1. amorphous In-Ga-Zn-O (In:Ga:Zn = 3:1:2), random atom, no defects: r2SCAN ΔSCF (remark: not checked against measurements; a learned potential made the glass) Ga 2p XPS binding-energy shift from the element's mean in the defect-free film (14-site average) -0.03 eV, XPS binding-energy shift of Ga 2p from the gallium average in the defect-free film (lowest value among 14 sites) -0.30 eV, XPS binding-energy shift of Ga 2p from the gallium average in the defect-free film (highest value among 14 sites) 0.29 eV, 1σ of the Ga 2p CLS (N = 14 sites) 0.17 eV, Ga 2p BE shift vs. the defect-free film's Ga mean (average of the 9 sites with 4 O as bonded neighbors) 0.02 eV, Ga 2p BE shift vs. the defect-free film's Ga mean (average of the 5 sites with 5 O as bonded neighbors) -0.11 eV
2. amorphous Ga2O3, Ga atom (with a share of the trapped electrons; neighbours O at 1.97, 1.99, 1.99, 2.11 and 2.24 Å; nearest metal Ga at 2.67 Å; 1.61 Å from the defect) at an O vacancy (charge 0; the missing O was bonded to 3 Ga; nearest metals Ga at 1.5 Å, Ga at 1.6 Å, Ga at 2.2 Å, Ga at 3.4 Å and Ga at 3.5 Å): r2SCAN ΔSCF (remark: not checked against measurements; a learned potential made the glass) XPS chemical shift ΔE<sub>b</sub> of the Ga 2p level relative to its mean in the defect-free film -0.67 eV
3. amorphous In-Ga-Zn-O (In:Ga:Zn = 1:4:1), Ga atom (neighbours O at 1.83, 1.86 and 1.92 Å; H at 1.55 Å; nearest metal Zn at 2.95 Å; 1.55 Å from the defect) at interstitial H (charge -1; as H on metal; nearest metals Ga at 1.6 Å, Ga at 2.9 Å, Ga at 3.1 Å, In at 3.2 Å and In at 3.2 Å): r2SCAN ΔSCF (remark: not checked against measurements; a learned potential made the glass; usually not the lowest form at this charge; includes a lasting rearrangement of the glass; without the cell's charged background, about 0.2 eV higher per unit of positive charge) XPS chemical shift ΔE<sub>b</sub> of the Ga 2p level relative to its mean in the defect-free film -0.42 eV
4. Si<sub>3</sub>N<sub>4</sub> on polar-face GaN, Ga atom (bonded to 4 N at 1.92 to 1.97 Å; 0.8 Å into the GaN from the interface at the Ga face (0001) of GaN) in a stack: PBEsol ΔSCF on HSE06 geometries (remark: atoms' shifts narrowly missed their lab check; one small model of the interface) Ga 2p core-level shift with respect to the mean binding energy in the GaN interior 0.12 eV, initial-state Ga 2p binding-energy shift with respect to the average line position in the GaN interior 0.08 eV, Ga 2p final-state shift vs. the mean BE inside the GaN layer 0.04 eV
5. InGaZnO4 (P2/m), Ga on Zn's site next to N on O's site, Ga and Zn ordered in rows, charge 0, on the O site with 2 Ga at 1.89 to 1.90 Å and 2 Zn at 1.99 to 2.34 Å, atom: Ga with 4 O at 1.90 to 2.00 Å and 1 N at 2.00 Å, part of the defect: r2SCAN ΔSCF (remark: such values missed their lab check, which had only other elements) Ga 2p core-level binding energy shift from the defect-free crystal -0.28 eV, initial-state Ga 2p binding-energy shift with respect to the pristine crystal -0.19 eV, screening contribution to the Ga 2p binding-energy shift with respect to the pristine crystal -0.09 eV
6. SiO2 on the polar faces of GaN, Ga atom (bonded to 4 N at 1.95 Å; 5.9 Å into the GaN from the interface at the Ga face (0001) of GaN) in a stack: PBEsol ΔSCF on HSE06 geometries (remark: atoms' shifts narrowly missed their lab check; one small model of the interface) Ga 2p core-level shift with respect to the mean binding energy in the GaN interior 0.00 eV, initial-state Ga 2p binding-energy shift with respect to the average line position in the GaN interior 0.00 eV, Ga 2p final-state shift vs. the mean BE inside the GaN layer 0.00 eV
7. amorphous gallium zinc oxide with an atomic Ga:Zn ratio of 2:1, Ga atom (with a share of the trapped electrons; neighbours O at 1.91, 2.02 and 2.04 Å; nearest metal Zn at 2.63 Å; 1.41 Å from the defect) at an O vacancy holding one H (charge -1; as H on metal; the missing O was bonded to 2 Ga and 1 Zn; nearest metals Ga at 1.4 Å, Zn at 1.5 Å, Ga at 2.1 Å, Zn at 3.1 Å and Ga at 3.3 Å): r2SCAN ΔSCF (remark: not checked against measurements; a learned potential made the glass; metals trap two of the electrons, and in HSE06 such forms are almost never as stable as charge +1; without the cell's charged background, about 0.2 eV higher per unit of positive charge) XPS chemical shift ΔE<sub>b</sub> of the Ga 2p level relative to its mean in the defect-free film -0.87 eV
8. amorphous In-Ga-Zn-O (In:Ga:Zn = 3:2:1), Ga atom (neighbours O at 1.88, 1.89, 1.92 and 2.00 Å; H at 1.70 Å; nearest metal Zn at 3.02 Å; 1.7 Å from the defect) at an O vacancy holding one H (charge -1; as H on metal; the missing O was bonded to 2 In and 2 Ga; nearest metals In at 2.0 Å, In at 2.3 Å, Ga at 2.3 Å, Ga at 2.3 Å and In at 2.9 Å): HSE06 ΔSCF on r2SCAN geometries (remark: not checked against measurements; a learned potential made the glass; it may ionize in a larger cell; metals trap two of the electrons, and in HSE06 such forms are almost never as stable as charge +1; without the cell's charged background, about 0.2 eV higher per unit of positive charge) XPS chemical shift ΔE<sub>b</sub> of the Ga 2p level relative to its mean in the defect-free film 0.37 eV
9. amorphous In-Ga-Zn-O (In:Ga:Zn = 2:1:2), Ga atom (neighbours O at 1.81, 1.82, 1.86 and 1.91 Å; nearest metal Ga at 3.20 Å), sample 1, generated by quenching, no defect introduced: r2SCAN ΔSCF (remark: not checked against measurements; a learned potential made the glass) XPS chemical shift ΔE<sub>b</sub> of the Ga 2p level relative to its mean in the defect-free film 0.28 eV
10. amorphous gallium zinc oxide with an atomic Ga:Zn ratio of 1:2, Ga atom (neighbours O at 1.84, 1.84, 1.85 and 1.86 Å; nearest metal Zn at 2.76 Å), sample 1, generated by quenching, no defect introduced: LAK ΔSCF on r2SCAN geometries (remark: not checked against measurements; a learned potential made the glass) XPS chemical shift ΔE<sub>b</sub> of the Ga 2p level relative to its mean in the defect-free film -0.07 eV
11. amorphous indium gallium oxide with an atomic In:Ga ratio of 3:1, metal with a share of the trapped electrons at an O vacancy (charge 0): LAK ΔSCF on r2SCAN geometries (remark: not checked against measurements; a learned potential made the glass; some sites may ionize in a larger cell) Ga 2p BE shift vs. the defect-free film's Ga mean (average of 9 Ga sites) -0.49 eV, minimum Ga 2p core-level shift (CLS) across 9 Ga sites, referenced to the mean Ga binding energy in the defect-free film -1.01 eV, highest Ga 2p core-level shift among 9 Ga sites, relative to the mean Ga 2p binding energy of the defect-free film -0.12 eV, 1σ spread of the Ga 2p core-level binding-energy shift over 9 sites where that atom is Ga 0.26 eV
12. amorphous In-Ga-Zn oxide (In:Ga:Zn = 1:2:1), Ga atom (neighbours O at 1.82, 1.85 and 1.86 Å; H at 1.65 Å; nearest metal Ga at 2.98 Å; 1.65 Å from the defect) at an O vacancy holding one H (charge +1; as H on metal; the missing O was bonded to 1 In and 2 Ga; nearest metals Ga at 1.8 Å, In at 1.9 Å, Ga at 2.2 Å, Ga at 3.6 Å and Ga at 3.7 Å): HSE06 ΔSCF on r2SCAN geometries (remark: not checked against measurements; a learned potential made the glass; includes a lasting rearrangement of the glass; without the cell's charged background, about 0.2 eV higher per unit of positive charge) XPS chemical shift ΔE<sub>b</sub> of the Ga 2p level relative to its mean in the defect-free film 0.00 eV
13. amorphous indium gallium oxide with an atomic In:Ga ratio of 1:1, Ga atom (neighbours O at 1.81, 1.85 and 1.86 Å; H at 1.58 Å; nearest metal Ga at 2.98 Å; 1.58 Å from the defect) at an O vacancy holding one H (charge -1; as H on metal; the missing O was bonded to 2 In and 1 Ga; nearest metals Ga at 1.7 Å, In at 2.3 Å, In at 2.4 Å, Ga at 3.1 Å and In at 3.2 Å): r2SCAN ΔSCF (remark: not checked against measurements; a learned potential made the glass; metals trap two of the electrons, and in HSE06 such forms are almost never as stable as charge +1; without the cell's charged background, about 0.2 eV higher per unit of positive charge) XPS chemical shift ΔE<sub>b</sub> of the Ga 2p level relative to its mean in the defect-free film 0.04 eV
14. amorphous In-Ga-Zn-O (In:Ga:Zn = 1:3:6), Ga atom (neighbours O at 1.80, 1.81 and 1.87 Å; H at 1.65 Å; nearest metal Zn at 2.64 Å; 1.65 Å from the defect) at an O vacancy holding one H (charge +1; as H on metal; the missing O was bonded to 2 Ga and 2 Zn; nearest metals Ga at 1.9 Å, Zn at 2.1 Å, Zn at 2.5 Å, Ga at 3.0 Å and Zn at 3.1 Å): r2SCAN ΔSCF (remark: not checked against measurements; a learned potential made the glass; without the cell's charged background, about 0.2 eV higher per unit of positive charge) XPS chemical shift ΔE<sub>b</sub> of the Ga 2p level relative to its mean in the defect-free film -0.19 eV
15. amorphous In-Ga-Zn-O (In:Ga:Zn = 1:3:2), Ga atom (neighbours O at 1.80, 1.83 and 1.90 Å; H at 1.72 Å; nearest metal Ga at 3.16 Å; 1.72 Å from the defect) at an O vacancy holding one H (charge +1; as H on metal; the missing O was bonded to 2 Ga and 1 Zn; nearest metals Ga at 1.9 Å, Zn at 1.9 Å, Ga at 2.4 Å, Ga at 3.7 Å and Zn at 3.9 Å): LAK ΔSCF on r2SCAN geometries (remark: not checked against measurements; a learned potential made the glass; without the cell's charged background, about 0.2 eV higher per unit of positive charge) XPS chemical shift ΔE<sub>b</sub> of the Ga 2p level relative to its mean in the defect-free film 0.15 eV
16. amorphous In-Ga-Zn-O (In:Ga:Zn = 10:1:1), Ga atom (neighbours O at 1.83, 1.84, 1.85 and 1.88 Å; nearest metal In at 3.20 Å), sample 4, generated by quenching, no defect introduced: LAK ΔSCF on r2SCAN geometries (remark: not checked against measurements; a learned potential made the glass) XPS chemical shift ΔE<sub>b</sub> of the Ga 2p level relative to its mean in the defect-free film 0.30 eV
17. amorphous In-Ga-Zn-O (In:Ga:Zn = 4:2:3), Ga atom (neighbours O at 1.82, 1.85 and 1.92 Å; H at 1.60 Å; nearest metal Zn at 2.84 Å; 1.6 Å from the defect) at an O vacancy holding one H (charge -1; as H on metal; the missing O was bonded to 1 In, 1 Ga and 2 Zn; nearest metals Ga at 1.7 Å, Zn at 2.1 Å, In at 2.5 Å, Zn at 2.9 Å and Zn at 3.5 Å): LAK ΔSCF on r2SCAN geometries (remark: not checked against measurements; a learned potential made the glass; it may ionize in a larger cell; metals trap two of the electrons, and in HSE06 such forms are almost never as stable as charge +1; without the cell's charged background, about 0.2 eV higher per unit of positive charge) XPS chemical shift ΔE<sub>b</sub> of the Ga 2p level relative to its mean in the defect-free film 0.25 eV
18. amorphous In-Ga-Zn oxide (In:Ga:Zn = 2:3:1), Ga atom (neighbours O at 1.81, 1.82, 1.86 and 2.00 Å; nearest metal Ga at 3.14 Å; 2.42 Å from the defect) at interstitial H (charge +1; as a hydroxyl; nearest metals Ga at 2.4 Å, Zn at 2.8 Å, In at 2.8 Å, In at 3.4 Å and In at 3.5 Å): r2SCAN ΔSCF (remark: not checked against measurements; a learned potential made the glass; without the cell's charged background, about 0.2 eV higher per unit of positive charge) XPS chemical shift ΔE<sub>b</sub> of the Ga 2p level relative to its mean in the defect-free film 0.51 eV
19. amorphous In-Ga-Zn-O (In:Ga:Zn = 1:1:2), Ga atom (neighbours O at 1.82, 1.83, 1.84 and 1.85 Å; nearest metal Ga at 2.99 Å; 3.81 Å from the defect) at interstitial H (charge +1; as a hydroxyl; nearest metals Zn at 2.3 Å, Zn at 2.6 Å, Zn at 2.6 Å, In at 2.7 Å and In at 2.8 Å): LAK ΔSCF on r2SCAN geometries (remark: not checked against measurements; a learned potential made the glass; without the cell's charged background, about 0.2 eV higher per unit of positive charge) XPS chemical shift ΔE<sub>b</sub> of the Ga 2p level relative to its mean in the defect-free film -0.29 eV
20. zinc-blende GaAs (F-43m), (V<sub>As</sub>–H<sub>i</sub>) defect complex, charge +2, atom: Ga with 3 As at 2.39 to 2.40 Å, 2.9 Å from the defect: HSE06 ΔSCF on r2SCAN geometries (remark: such values missed their lab check, which had only other elements; one k-point can split like atoms by about 0.3 eV) Ga 2p core-level binding energy shift from the defect-free crystal 1.08 eV
21. Al2O3 on cation-terminated In0.5Ga0.5As(001), Ga atom (bonded to 3 As at 2.38 to 2.45 Å; 3.1 Å from the defect's centre; 3.1 Å into the In0.5Ga0.5As from the interface) at an As vacancy (charge +1; 4.8 Å into the In0.5Ga0.5As from the interface) in a stack: r2SCAN ΔSCF on HSE06 geometries (remark: atoms' shifts narrowly missed their lab check; one small model of the interface; the alloy is an ordered stand-in) Ga 2p BE shift (reference: mean line position inside defect-free In<sub>0.5</sub>Ga<sub>0.5</sub>As) 0.58 eV
22. amorphous gallium zinc oxide with an atomic Ga:Zn ratio of 1:5, Ga atom (with a share of the trapped electrons; neighbours O at 1.90, 1.93 and 1.97 Å; nearest metal Zn at 2.41 Å; 2.93 Å from the defect) at an O vacancy holding one H (charge -1; as H on metal; the missing O was bonded to 1 Ga and 2 Zn; nearest metals Zn at 1.8 Å, Zn at 2.1 Å, Zn at 2.7 Å, Zn at 2.7 Å and Ga at 2.9 Å): r2SCAN ΔSCF (remark: not checked against measurements; a learned potential made the glass; metals trap two of the electrons, and in HSE06 such forms are almost never as stable as charge +1; without the cell's charged background, about 0.2 eV higher per unit of positive charge) XPS chemical shift ΔE<sub>b</sub> of the Ga 2p level relative to its mean in the defect-free film -0.37 eV
23. a-HfO<sub>2</sub>-coated a-InGa<sub>3</sub>Zn<sub>2</sub>O<sub>8</sub>, Ga atom (bonded to 3 O at 1.75 to 1.83 Å and 1 F at 1.92 Å; bonded to the added F; 1.1 Å into the amorphous InGa3Zn2O8 from the interface) at an O vacancy with added F (charge +1; 0.8 Å into the amorphous InGa3Zn2O8 from the interface) in a stack: PBEsol ΔSCF on HSE06 geometries (remark: atoms' shifts narrowly missed their lab check; one small model of the interface; includes a wider rearrangement of the stack) Ga 2p core-level shift (CLS) referenced to the same atom in the defect-free cell 0.72 eV, initial-state contribution to the Ga 2p core-level shift relative to the same atom without the defect 0.63 eV, final-state term of ΔE<sub>B</sub>(Ga 2p) relative to the same atom in the defect-free model 0.09 eV
24. a-HfO<sub>2</sub>-coated a-In<sub>3</sub>GaZn<sub>2</sub>O<sub>8</sub>, Ga atom (bonded to 3 O at 1.85 to 1.98 Å and 1 Zn at 2.48 Å; 5.2 Å from the defect's centre; 1.1 Å into the amorphous In3GaZn2O8 from the interface) at an O vacancy with added H (charge +1; 0.4 Å into the amorphous HfO2 from the interface) in a stack: HSE06 ΔSCF (remark: atoms' shifts narrowly missed their lab check; one small model of the interface; atoms move off their sites; the passivant doesn't stay bonded at the defect) Ga 2p core-level shift (CLS) referenced to the same atom in the defect-free cell -0.14 eV
25. amorphous gallium zinc oxide with an atomic Ga:Zn ratio of 1:1, Ga atom (neighbours O at 1.81, 1.83, 1.86 and 1.98 Å; nearest metal Zn at 2.98 Å; 2.7 Å from the defect) at interstitial H (charge +1; as a hydroxyl; nearest metals Zn at 2.4 Å, Zn at 2.4 Å, Zn at 2.5 Å, Ga at 2.6 Å and Ga at 2.7 Å): r2SCAN ΔSCF (remark: not checked against measurements; a learned potential made the glass; includes a lasting rearrangement of the glass; without the cell's charged background, about 0.2 eV higher per unit of positive charge) XPS chemical shift ΔE<sub>b</sub> of the Ga 2p level relative to its mean in the defect-free film 0.15 eV
26. amorphous In-Ga-Zn oxide (In:Ga:Zn = 3:1:1), Ga atom (neighbours O at 1.84, 1.88 and 1.89 Å; H at 1.59 Å; nearest metal Ga at 2.88 Å; 1.59 Å from the defect) at an O vacancy holding one H (charge -1; as H on metal; the missing O was bonded to 2 In and 1 Ga; nearest metals Ga at 1.9 Å, In at 2.2 Å, In at 2.5 Å, In at 3.5 Å and In at 3.7 Å): LAK ΔSCF on r2SCAN geometries (remark: not checked against measurements; a learned potential made the glass; it may ionize in a larger cell; metals trap two of the electrons, and in HSE06 such forms are almost never as stable as charge +1; without the cell's charged background, about 0.2 eV higher per unit of positive charge) XPS chemical shift ΔE<sub>b</sub> of the Ga 2p level relative to its mean in the defect-free film 0.05 eV
27. GaN(0001)–Al<sub>2</sub>SiO<sub>5</sub> interface structure, Ga atom (bonded to 4 N at 1.89 to 1.95 Å; 1.7 Å into the GaN from the interface at the N face (000-1) of GaN) in a stack: HSE06 ΔSCF (remark: atoms' shifts narrowly missed their lab check; one small model of the interface) Ga 2p core-level shift with respect to the mean binding energy in the GaN interior 0.08 eV
28. amorphous In-Ga oxide (In:Ga = 1:5), Ga atom (neighbours O at 1.83, 1.84 and 1.85 Å; H at 1.63 Å; nearest metal Ga at 2.75 Å; 1.63 Å from the defect) at an O vacancy holding one H (charge +1; as H on metal; the missing O was bonded to 3 Ga; nearest metals Ga at 1.8 Å, Ga at 1.8 Å, Ga at 2.2 Å, Ga at 3.5 Å and Ga at 3.9 Å): LAK ΔSCF on r2SCAN geometries (remark: not checked against measurements; a learned potential made the glass; without the cell's charged background, about 0.2 eV higher per unit of positive charge) XPS chemical shift ΔE<sub>b</sub> of the Ga 2p level relative to its mean in the defect-free film 0.29 eV
29. amorphous indium gallium oxide with an atomic In:Ga ratio of 2:1, random atom, no defects: LAK ΔSCF on r2SCAN geometries (remark: not checked against measurements; a learned potential made the glass) Ga 2p XPS binding-energy shift from the element's mean in the defect-free film (4-site average) 0.03 eV, XPS binding-energy shift of Ga 2p from the gallium average in the defect-free film (lowest value among 4 sites) -0.13 eV, XPS binding-energy shift of Ga 2p from the gallium average in the defect-free film (highest value among 4 sites) 0.23 eV, 1σ of the Ga 2p CLS (N = 4 sites) 0.16 eV, In 3d XPS binding-energy shift from the element's mean in the defect-free film (4-site average) -0.06 eV, XPS binding-energy shift of In 3d from the indium average in the defect-free film (lowest value among 4 sites) -0.09 eV
30. Ge-I, (Ga<sub>Ge</sub>–H<sub>i</sub>) defect complex, at the measured lattice, charge 0, atom: Ga with 1 H at 1.72 Å and 3 Ge at 2.40 Å, part of the defect: HSE06 ΔSCF on r2SCAN geometries (remark: such values missed their lab check, which had only other elements; one k-point can split like atoms by about 0.3 eV) Ga 2p XPS chemical shift vs. Ga on the Ge site (q = -1) 0.75 eV